Relaxed structures from a DFT study of Mg on Si's site next to a vacancy of C in SiC (P63mc)

They can include metastable forms and reference structures, such as a clean host or a free molecule. Learned potentials proposed many of the starting structures, and made any amorphous part.

A periodic cell (C199MgSi199), relaxed in DD-r2SCAN (15.1% exact exchange):
399
Lattice="15.3472 0 0 -7.6736 13.291 0 0 0 20.0951" pbc="T T T"
Si 3.069 0 -0.002
Si 6.138 0.001 -0.001
Si 9.208 0.001 -0.001
Si 12.277 0 -0.002
Si -1.535 2.659 -0.002
Si 1.534 2.659 -0.002
Si 4.604 2.659 -0.001
Si 7.673 2.659 -0.001
Si 10.742 2.659 -0.001
Si -3.07 5.318 0
Si -0.001 5.317 -0.001
Si 3.068 5.318 0
Si 6.139 5.317 0
Si 9.207 5.317 0
Si -4.605 7.975 -0.002
Si -1.535 7.975 -0.001
Si 1.534 7.975 -0.001
Si 4.603 7.975 -0.002
Si -3.07 10.633 -0.001
Si -0.001 10.632 0
Si 3.069 10.633 -0.001
C -0.001 0 1.882
C 3.069 -0.001 1.883
C 6.138 0.001 1.886
C 9.208 0.001 1.886
C 12.277 -0.001 1.883
C -1.534 2.659 1.882
C 1.533 2.659 1.882
C 4.604 2.658 1.884
C 7.673 2.658 1.885
C 10.742 2.658 1.884
C -3.069 5.317 1.883
C -0.001 5.317 1.883
C 3.068 5.317 1.883
C 6.139 5.317 1.885
C 9.207 5.317 1.885
C -4.604 7.976 1.883
C -1.535 7.975 1.884
C 1.534 7.975 1.884
C 4.603 7.976 1.882
C 7.673 7.976 1.881
C -6.14 10.633 1.883
C -3.07 10.634 1.885
C -0.001 10.633 1.885
C 3.069 10.634 1.885
C 6.138 10.633 1.882
Si -0.001 1.773 2.51
Si 3.067 1.772 2.508
Si 6.139 1.774 2.511
Si 9.207 1.774 2.511
Si 12.279 1.772 2.508
Si -1.535 4.431 2.512
Si 1.534 4.431 2.512
Si 4.603 4.432 2.511
Si 7.673 4.43 2.514
Si 10.743 4.432 2.511
Si -3.071 7.089 2.512
Si -0.001 7.088 2.512
Si 3.069 7.089 2.512
Si 6.139 7.091 2.51
Si 9.207 7.091 2.51
Si -4.606 9.747 2.511
Si -1.536 9.746 2.51
Si 1.535 9.746 2.51
Si 4.605 9.747 2.511
Si 7.673 9.747 2.511
Si -6.14 12.405 2.51
Si -3.071 12.406 2.509
Si -0.001 12.404 2.508
Si 3.07 12.406 2.509
Si 6.139 12.405 2.51
C -0.001 1.772 4.399
C 3.065 1.771 4.395
C 6.139 1.773 4.406
C 9.207 1.773 4.406
C 12.281 1.771 4.395
C -1.535 4.431 4.402
C 1.534 4.431 4.402
C 4.603 4.431 4.399
C 7.673 4.428 4.408
C 10.743 4.431 4.399
C -3.07 7.089 4.402
C -0.001 7.089 4.402
C 3.069 7.089 4.402
C 6.139 7.092 4.397
C 9.207 7.092 4.397
C -4.605 9.748 4.401
C -1.536 9.747 4.402
C 1.535 9.747 4.402
C 4.604 9.748 4.401
C 7.673 9.748 4.401
C -6.14 12.405 4.401
C -3.07 12.406 4.405
C -0.001 12.404 4.403
C 3.069 12.406 4.405
C 6.139 12.405 4.401
Si -0.001 0.001 5.021
Si 3.065 0.003 5.02
Si 6.138 0.002 5.007
Si 9.208 0.002 5.008
Si 12.281 0.003 5.02
Si -1.534 2.659 5.021
Si 1.533 2.659 5.021
Si 4.596 2.66 5.017
Si 7.673 2.659 5.029
Si 10.75 2.66 5.017
Si -3.071 5.316 5.025
Si -0.001 5.316 5.024
Si 3.069 5.316 5.025
Si 6.137 5.322 5.022
Si 9.209 5.322 5.022
Si -1.536 7.972 5.023
Si 1.535 7.972 5.023
Si 4.605 7.975 5.022
Si 7.673 7.975 5.023
Si 10.741 7.975 5.022
Si -6.14 10.633 5.022
Si -3.072 10.631 5.02
Si -0.001 10.628 5.018
Si 3.07 10.631 5.02
Si 6.139 10.633 5.022
C -0.001 0 6.906
C 3.068 0 6.906
C 12.278 0 6.906
C -1.532 2.658 6.904
C 1.531 2.658 6.904
C 4.592 2.654 6.888
C 7.673 2.665 6.949
C 10.754 2.654 6.888
C -3.071 5.316 6.908
C -0.001 5.317 6.908
C 3.069 5.316 6.908
C 6.137 5.326 6.891
C 9.209 5.326 6.891
C -4.604 7.978 6.905
C -1.536 7.975 6.907
C 1.534 7.975 6.907
C 4.603 7.978 6.905
C 7.673 7.977 6.906
C -6.139 10.634 6.907
C -3.071 10.634 6.906
C -0.001 10.63 6.906
C 3.069 10.634 6.906
C 6.138 10.634 6.907
C -1.539 13.286 6.917
C 1.537 13.286 6.917
Si 7.673 0.877 7.445
Si 1.532 0.89 7.533
Si 4.593 0.899 7.525
Si 10.753 0.899 7.525
Si 13.814 0.89 7.533
Si -0.001 3.544 7.537
Si 3.063 3.544 7.541
Si 12.283 3.544 7.541
Si -1.536 6.201 7.537
Si 1.535 6.201 7.537
Si 4.605 6.205 7.541
Si 7.673 6.199 7.535
Si 10.74 6.205 7.541
Si -3.071 8.859 7.534
Si -0.001 8.854 7.535
Si 3.07 8.859 7.534
Si 6.139 8.86 7.536
Si 9.207 8.86 7.536
Si -4.607 11.52 7.534
Si -1.537 11.506 7.527
Si 1.536 11.506 7.527
Si 4.606 11.52 7.534
Si 7.673 11.52 7.535
Si 6.1 3.566 7.554
Si 9.246 3.566 7.554
C 1.534 0.888 9.424
C 4.612 0.9 9.416
C 10.734 0.9 9.416
C 13.812 0.888 9.424
C -0.001 3.545 9.426
C 3.032 3.542 9.429
C 12.314 3.542 9.429
C 5.984 3.616 9.36
C 9.362 3.616 9.36
C -1.532 6.207 9.426
C 1.531 6.207 9.426
C 4.591 6.229 9.428
C 7.673 6.199 9.422
C 10.755 6.229 9.428
C -3.063 8.871 9.424
C -0.001 8.863 9.426
C 3.062 8.871 9.424
C 6.138 8.864 9.426
C 9.208 8.864 9.426
C -4.604 11.522 9.425
C -1.524 11.519 9.417
C 1.523 11.519 9.418
C 4.603 11.522 9.425
C 7.673 11.52 9.426
Mg 7.673 2.591 9.988
Si 4.592 2.697 10.042
Si 10.754 2.697 10.042
Si -3.07 5.319 10.045
Si -0.001 5.317 10.047
Si 3.068 5.319 10.045
Si 6.126 5.302 10.034
Si 9.22 5.302 10.034
Si -4.602 7.982 10.049
Si -1.535 7.973 10.048
Si 1.534 7.973 10.048
Si 4.601 7.982 10.049
Si 7.673 7.964 10.044
Si 6.142 10.63 10.048
Si 9.205 10.63 10.048
Si 7.673 13.288 10.05
Si -1.524 2.664 10.051
Si 1.523 2.664 10.051
Si -3.081 10.629 10.052
Si -0.001 10.62 10.057
Si 3.08 10.629 10.052
Si -1.607 13.245 10.069
Si 1.607 13.244 10.069
Si -4.612 13.289 10.052
Si 4.611 13.289 10.052
C -0.001 0.001 11.932
C 3.07 0.003 11.931
C 6.152 0.01 11.924
C 9.194 0.01 11.924
C 12.276 0.003 11.931
C -1.532 2.657 11.935
C 1.531 2.657 11.935
C 4.601 2.658 11.933
C 10.745 2.658 11.933
C -3.069 5.317 11.931
C -0.001 5.317 11.931
C 3.068 5.317 11.931
C 6.139 5.313 11.929
C 9.207 5.313 11.929
C -4.604 7.978 11.933
C -1.535 7.976 11.931
C 1.534 7.976 11.931
C 4.603 7.978 11.933
C 7.673 7.974 11.93
C -6.139 10.634 11.931
C -3.069 10.636 11.931
C -0.001 10.633 11.933
C 3.068 10.636 11.931
C 6.138 10.634 11.931
C 7.673 2.64 12.078
Si -0.001 1.774 12.565
Si 3.072 1.781 12.561
Si 6.152 1.797 12.58
Si 9.194 1.797 12.58
Si 12.274 1.781 12.561
Si -1.537 4.431 12.56
Si 1.535 4.431 12.56
Si 4.609 4.43 12.559
Si 7.673 4.406 12.561
Si 10.737 4.431 12.559
Si -3.072 7.087 12.559
Si -0.001 7.087 12.56
Si 3.071 7.087 12.559
Si 6.14 7.079 12.556
Si 9.206 7.079 12.556
Si -4.608 9.744 12.562
Si -1.536 9.743 12.563
Si 1.535 9.743 12.563
Si 4.607 9.744 12.562
Si 7.673 9.742 12.559
Si -6.141 12.405 12.562
Si -3.077 12.404 12.561
Si -0.001 12.402 12.566
Si 3.076 12.404 12.561
Si 6.14 12.405 12.562
C -0.001 7.089 14.45
C 6.137 7.09 14.449
C 9.209 7.09 14.449
C 7.673 9.747 14.449
C -3.068 12.405 14.447
C 3.067 12.405 14.447
C -0.001 1.772 14.453
C 3.065 1.773 14.452
C 6.12 1.762 14.474
C 9.226 1.762 14.474
C 12.281 1.773 14.452
C -1.535 4.431 14.451
C 1.534 4.431 14.451
C 4.604 4.43 14.453
C 7.673 4.444 14.465
C 10.742 4.43 14.453
C -3.07 7.089 14.45
C 3.069 7.089 14.45
C -4.604 9.748 14.451
C -1.535 9.747 14.45
C 1.534 9.747 14.45
C 4.603 9.748 14.451
C -6.139 12.405 14.45
C -0.001 12.409 14.451
C 6.138 12.405 14.45
Si -0.001 0.001 15.072
Si 3.068 0.003 15.07
Si 6.135 0.004 15.08
Si 9.211 0.004 15.08
Si 12.278 0.003 15.07
Si -1.535 2.659 15.072
Si 1.534 2.659 15.072
Si 4.6 2.657 15.079
Si 7.673 2.659 15.06
Si 10.746 2.657 15.079
Si -0.001 5.316 15.071
Si 3.071 5.315 15.071
Si 6.141 5.317 15.074
Si 9.205 5.317 15.074
Si 12.275 5.315 15.071
Si -1.536 7.973 15.071
Si 1.535 7.973 15.071
Si 4.605 7.973 15.07
Si 7.673 7.973 15.068
Si 10.741 7.973 15.07
Si -6.14 10.633 15.071
Si -3.07 10.632 15.071
Si -0.001 10.634 15.073
Si 3.069 10.632 15.071
Si 6.139 10.633 15.071
C -0.001 0 16.956
C 3.07 0 16.955
C 12.276 0 16.955
C -1.535 2.659 16.957
C 1.534 2.659 16.957
C 4.6 2.66 16.963
C 7.673 2.658 16.955
C 10.746 2.66 16.963
C -3.069 5.317 16.957
C -0.001 5.317 16.955
C 3.068 5.317 16.957
C 6.136 5.318 16.96
C 9.21 5.318 16.96
C -4.604 7.975 16.955
C -1.535 7.975 16.955
C 1.534 7.975 16.955
C 4.603 7.975 16.955
C 7.673 7.975 16.955
C -6.139 10.633 16.955
C -3.069 10.634 16.955
C -0.001 10.633 16.956
C 3.068 10.634 16.955
C 6.138 10.633 16.955
C -1.535 13.287 16.962
C 1.534 13.287 16.962
Si 1.534 0.887 17.583
Si 4.604 0.888 17.585
Si 7.673 0.888 17.584
Si 10.742 0.888 17.585
Si 13.812 0.887 17.583
Si -0.001 3.545 17.583
Si 3.068 3.546 17.586
Si 6.139 3.545 17.583
Si 9.207 3.545 17.583
Si 12.278 3.546 17.586
Si -1.535 6.203 17.583
Si 1.534 6.203 17.583
Si 4.604 6.202 17.585
Si 7.673 6.202 17.584
Si 10.742 6.202 17.585
Si -3.071 8.861 17.582
Si -0.001 8.86 17.583
Si 3.069 8.861 17.582
Si 6.139 8.86 17.582
Si 9.207 8.86 17.582
Si -4.605 11.519 17.582
Si -1.535 11.518 17.586
Si 1.534 11.518 17.586
Si 4.604 11.519 17.582
Si 7.673 11.519 17.583
C 1.534 0.886 19.473
C 4.603 0.886 19.476
C 7.673 0.886 19.476
C 10.743 0.886 19.476
C 13.812 0.886 19.473
C -0.001 3.545 19.473
C 3.068 3.546 19.476
C 6.138 3.545 19.476
C 9.208 3.545 19.476
C 12.278 3.546 19.476
C -1.535 6.203 19.474
C 1.534 6.203 19.474
C 4.603 6.203 19.476
C 7.673 6.203 19.475
C 10.743 6.203 19.476
C -3.07 8.862 19.473
C -0.001 8.861 19.474
C 3.069 8.862 19.473
C 6.138 8.861 19.473
C 9.208 8.861 19.473
C -4.605 11.519 19.473
C -1.535 11.518 19.476
C 1.534 11.518 19.476
C 4.603 11.519 19.473
C 7.673 11.519 19.473
Si -0.001 0 20.093
Si 7.673 7.975 20.093
Si -6.14 10.633 20.093
Si 6.138 10.633 20.093

A periodic cell (C199MgSi199, charge -1, net moment 1 μB), relaxed in DD-r2SCAN (15.1% exact exchange):
399
Lattice="15.3472 0 0 -7.6736 13.291 0 0 0 20.0951" pbc="T T T"
Si -0.001 0.002 -0.002
Si 6.139 0.002 -0.002
Si 9.209 0.001 0
Si 12.277 0.001 0
Si -1.536 2.659 0
Si 7.674 2.659 0
Si 10.743 2.658 0
Si -3.07 5.315 0
Si -0.001 5.317 -0.002
Si 6.139 5.317 -0.002
Si 9.208 5.315 0
Si -4.604 7.973 0.001
Si -1.535 7.974 -0.001
Si 1.534 7.975 -0.001
Si 4.604 7.975 -0.001
Si 7.673 7.974 -0.001
Si -6.139 10.633 -0.001
Si -3.07 10.633 -0.001
Si 0 10.633 -0.001
Si 3.069 10.633 0
Si 6.138 10.633 -0.001
C -0.001 0.002 1.881
C 3.069 0.004 1.879
C 6.14 0.002 1.881
C 9.209 0.002 1.882
C 12.276 0.002 1.882
C -1.536 2.66 1.883
C 1.533 2.663 1.878
C 4.606 2.663 1.878
C 7.674 2.66 1.883
C 10.743 2.659 1.884
C -3.07 5.317 1.884
C -0.001 5.319 1.881
C 3.069 5.32 1.879
C 6.14 5.319 1.881
C 9.208 5.317 1.884
C -4.604 7.974 1.883
C -1.535 7.975 1.882
C 1.534 7.977 1.883
C 4.604 7.977 1.883
C 7.673 7.975 1.882
C -6.14 10.634 1.881
C -3.069 10.634 1.881
C 0.001 10.634 1.881
C 3.069 10.634 1.884
C 6.137 10.634 1.881
Si 0 1.775 2.51
Si 3.069 1.779 2.505
Si 6.139 1.775 2.51
Si 9.208 1.774 2.513
Si 12.278 1.774 2.513
Si -1.534 4.432 2.513
Si 1.534 4.435 2.509
Si 4.604 4.435 2.509
Si 7.673 4.432 2.513
Si 10.743 4.431 2.513
Si -3.069 7.089 2.512
Si 0 7.091 2.512
Si 3.069 7.091 2.512
Si 6.139 7.091 2.512
Si 9.208 7.089 2.512
Si -4.604 9.747 2.507
Si -1.533 9.748 2.508
Si 1.534 9.749 2.513
Si 4.604 9.749 2.513
Si 7.672 9.748 2.508
Si -6.139 12.409 2.508
Si -3.07 12.409 2.508
Si 0.001 12.406 2.509
Si 3.069 12.407 2.513
Si 6.138 12.406 2.509
C 0 1.775 4.396
C 3.069 1.786 4.385
C 6.138 1.775 4.396
C 9.208 1.774 4.402
C 12.278 1.774 4.402
C -1.535 4.432 4.402
C 1.534 4.44 4.394
C 4.605 4.44 4.394
C 7.673 4.432 4.402
C 10.743 4.432 4.403
C -3.069 7.09 4.401
C -0.001 7.093 4.401
C 3.069 7.095 4.401
C 6.139 7.093 4.401
C 9.208 7.09 4.401
C -4.604 9.746 4.394
C -1.532 9.748 4.395
C 7.671 9.748 4.395
C 1.534 9.751 4.404
C 4.604 9.751 4.404
C -6.138 12.409 4.393
C -3.071 12.409 4.393
C 0.002 12.406 4.395
C 3.069 12.407 4.401
C 6.136 12.406 4.395
Si 3.069 0.016 5.013
Si 6.141 0.001 5.017
Si 9.208 0.001 5.024
Si 12.278 0.001 5.024
Si 15.345 0.001 5.017
Si -1.532 2.659 5.026
Si 1.535 2.668 5.017
Si 4.603 2.668 5.017
Si 7.671 2.659 5.026
Si 10.743 2.658 5.026
Si -3.069 5.317 5.025
Si 0 5.321 5.024
Si 3.069 5.322 5.022
Si 6.138 5.321 5.024
Si 9.207 5.317 5.025
Si -4.604 7.976 5.02
Si -1.535 7.979 5.022
Si 1.534 7.979 5.025
Si 4.604 7.979 5.025
Si 7.674 7.979 5.022
Si -6.139 10.637 5.007
Si -3.07 10.637 5.007
Si -0.002 10.638 5.024
Si 3.069 10.637 5.026
Si 6.14 10.638 5.024
C 3.069 0.045 6.884
C 9.209 0.001 6.905
C 12.277 0.001 6.905
C -1.533 2.658 6.908
C 1.533 2.678 6.885
C 4.605 2.678 6.885
C 7.671 2.658 6.908
C 10.743 2.658 6.908
C -3.07 5.317 6.908
C -0.003 5.325 6.905
C 3.069 5.325 6.904
C 6.141 5.325 6.905
C 9.208 5.317 6.908
C -4.604 7.975 6.904
C -1.539 7.98 6.906
C 1.532 7.981 6.908
C 4.606 7.981 6.908
C 7.677 7.98 6.906
C -3.066 10.629 6.887
C -0.007 10.638 6.911
C 3.069 10.637 6.91
C 6.145 10.638 6.911
C 9.204 10.629 6.887
C -1.529 13.287 6.886
C 7.667 13.287 6.886
Si -4.605 11.55 7.444
Si 1.509 0.911 7.54
Si 4.629 0.911 7.54
Si 7.67 0.882 7.541
Si 10.743 0.884 7.538
Si 13.815 0.882 7.541
Si 0.003 3.55 7.539
Si 3.069 3.545 7.531
Si 6.135 3.55 7.539
Si 9.206 3.542 7.538
Si 12.28 3.542 7.538
Si -1.536 6.207 7.536
Si 1.534 6.206 7.536
Si 4.604 6.206 7.536
Si 7.674 6.207 7.536
Si 10.743 6.201 7.536
Si -3.075 8.867 7.53
Si -0.004 8.866 7.536
Si 3.069 8.864 7.537
Si 6.142 8.866 7.536
Si 9.213 8.867 7.53
Si -1.551 11.528 7.534
Si 1.53 11.522 7.537
Si 4.608 11.522 7.537
Si 7.689 11.528 7.534
C 7.7 0.876 9.429
C 10.743 0.881 9.427
C 13.785 0.876 9.429
C 1.395 0.957 9.351
C 4.744 0.957 9.351
C 3.069 3.546 9.418
C 9.209 3.542 9.427
C 12.277 3.542 9.427
C -0.011 3.57 9.426
C 6.149 3.57 9.426
C -1.543 6.214 9.426
C 1.533 6.209 9.425
C 4.605 6.209 9.425
C 7.682 6.214 9.426
C 10.743 6.194 9.427
C -3.089 8.858 9.422
C -0.008 8.864 9.427
C 3.069 8.863 9.427
C 6.146 8.864 9.427
C 9.227 8.858 9.422
C -1.601 11.521 9.428
C 1.521 11.517 9.428
C 4.617 11.517 9.428
C 7.74 11.521 9.428
Si 0.01 0.026 10.036
Si 6.128 0.026 10.036
Si 9.213 0.001 10.05
Si 12.273 0.001 10.05
Si 1.528 2.639 10.028
Si 4.611 2.639 10.028
Si -1.53 2.654 10.042
Si 7.668 2.654 10.042
Si 10.743 2.655 10.046
Si -0.005 5.324 10.046
Si 3.069 5.309 10.042
Si 6.143 5.324 10.046
Si 9.207 5.312 10.047
Si 12.279 5.312 10.047
Si 1.533 7.976 10.047
Si 4.606 7.976 10.047
Si 3.069 10.631 10.048
Mg -4.604 13.162 9.956
Si -1.538 7.98 10.052
Si 7.676 7.98 10.051
Si 10.743 7.957 10.053
Si -6.08 10.593 10.106
Si -3.128 10.593 10.106
Si -0.03 10.633 10.052
Si 6.168 10.633 10.052
C -1.533 2.655 11.931
C 1.537 2.651 11.925
C 4.602 2.651 11.925
C 7.672 2.655 11.931
C 10.743 2.655 11.931
C -3.069 5.313 11.932
C 0 5.317 11.932
C 3.069 5.314 11.928
C 6.138 5.317 11.932
C 9.207 5.313 11.932
C -1.537 7.974 11.935
C 1.534 7.975 11.931
C 4.605 7.975 11.931
C 7.675 7.974 11.935
C 10.743 7.97 11.938
C -0.006 10.632 11.935
C 3.069 10.632 11.932
C 6.145 10.632 11.935
C -7.67 13.286 11.934
C -1.539 13.286 11.934
C 1.536 13.287 11.935
C 4.603 13.287 11.935
C -3.071 10.624 11.972
C 9.21 10.624 11.972
C -4.604 13.262 12.071
Si 3.069 1.734 12.551
Si 0.008 1.766 12.555
Si 6.13 1.766 12.555
Si 9.205 1.769 12.558
Si 12.28 1.769 12.558
Si -1.532 4.425 12.557
Si 1.537 4.416 12.551
Si 4.601 4.416 12.551
Si 7.67 4.425 12.557
Si 10.743 4.426 12.558
Si -3.069 7.083 12.563
Si 0.001 7.085 12.56
Si 3.069 7.084 12.556
Si 6.138 7.085 12.56
Si 9.208 7.083 12.563
Si -4.604 9.74 12.59
Si -1.533 9.743 12.573
Si 1.533 9.747 12.558
Si 4.606 9.747 12.558
Si 7.671 9.743 12.573
Si -6.122 12.416 12.586
Si -3.087 12.416 12.586
Si -0.009 12.409 12.559
Si 3.069 12.405 12.562
Si 6.147 12.409 12.559
C -1.535 4.428 14.45
C 1.534 4.429 14.447
C 4.604 4.429 14.447
C 7.673 4.428 14.45
C 3.069 7.087 14.448
C 1.535 9.746 14.45
C 4.604 9.746 14.45
C 0.001 1.768 14.452
C 3.069 1.781 14.462
C 6.137 1.768 14.452
C 9.208 1.77 14.45
C 12.278 1.77 14.45
C 10.743 4.428 14.45
C -3.069 7.085 14.454
C 0 7.086 14.451
C 6.138 7.086 14.451
C 9.208 7.085 14.454
C -4.604 9.741 14.473
C -1.531 9.74 14.461
C 7.669 9.74 14.461
C -6.156 12.392 14.482
C -3.052 12.392 14.482
C 0.002 12.403 14.453
C 3.069 12.403 14.453
C 6.136 12.403 14.453
Si -1.531 2.654 15.068
Si 1.539 2.655 15.07
Si 4.6 2.655 15.07
Si 7.67 2.654 15.068
Si 10.743 2.655 15.069
Si 0.002 5.312 15.067
Si 3.069 5.312 15.065
Si 6.136 5.312 15.067
Si 9.207 5.312 15.07
Si 12.279 5.312 15.07
Si -1.533 7.97 15.075
Si 1.535 7.973 15.068
Si 4.603 7.973 15.068
Si 7.671 7.97 15.075
Si 10.743 7.97 15.079
Si -3.064 10.631 15.085
Si 0.001 10.632 15.073
Si 3.069 10.632 15.07
Si 6.137 10.632 15.073
Si 9.202 10.631 15.085
Si -4.604 13.288 15.061
Si -1.533 13.287 15.079
Si 1.534 13.289 15.07
Si 4.604 13.289 15.07
Si 7.671 13.287 15.079
C 6.143 0.001 16.964
C 9.209 0 16.956
C 12.277 0 16.956
C 15.343 0.001 16.964
C 1.532 2.658 16.958
C 4.606 2.658 16.958
C 7.674 2.657 16.955
C 10.743 2.657 16.955
C 13.811 2.657 16.955
C 0 5.315 16.954
C 3.069 5.315 16.953
C 6.139 5.315 16.954
C 9.208 5.314 16.956
C 12.277 5.314 16.956
C -1.535 7.971 16.959
C 1.535 7.974 16.954
C 4.604 7.974 16.954
C 7.673 7.971 16.959
C 10.743 7.97 16.962
C -3.068 10.627 16.968
C 0.001 10.632 16.958
C 3.069 10.632 16.955
C 6.138 10.632 16.958
C 9.207 10.627 16.968
C -4.604 13.29 16.957
Si 1.535 0.885 17.582
Si 4.603 0.885 17.582
Si 7.674 0.886 17.586
Si 10.743 0.885 17.583
Si 13.811 0.886 17.586
Si 0 3.543 17.582
Si 3.069 3.542 17.581
Si 6.139 3.543 17.582
Si 9.208 3.542 17.583
Si 12.278 3.542 17.583
Si -1.534 6.2 17.583
Si 1.535 6.201 17.581
Si 4.604 6.201 17.581
Si 7.673 6.2 17.583
Si 10.743 6.199 17.585
Si -3.07 8.858 17.589
Si 0 8.86 17.583
Si 3.069 8.86 17.582
Si 6.138 8.86 17.583
Si 9.208 8.858 17.589
Si -4.604 11.519 17.586
Si -1.534 11.519 17.587
Si 1.535 11.519 17.584
Si 4.603 11.519 17.584
Si 7.673 11.519 17.587
C 1.534 0.887 19.474
C 4.604 0.887 19.474
C 7.675 0.887 19.476
C 10.743 0.887 19.473
C 13.81 0.887 19.476
C -0.002 3.545 19.473
C 3.069 3.546 19.472
C 6.14 3.545 19.473
C 9.209 3.544 19.474
C 12.277 3.544 19.474
C -1.536 6.202 19.473
C 1.534 6.203 19.472
C 4.604 6.203 19.472
C 7.674 6.202 19.473
C 10.743 6.201 19.475
C -3.07 8.859 19.477
C 0 8.86 19.474
C 3.069 8.861 19.473
C 6.139 8.86 19.474
C 9.208 8.859 19.477
C -4.604 11.519 19.476
C -1.534 11.519 19.476
C 1.535 11.52 19.474
C 4.603 11.52 19.474
C 7.672 11.519 19.476
Si 3.069 0.002 20.092
Si 1.534 2.66 20.091
Si 4.605 2.66 20.091
Si 3.069 5.317 20.092
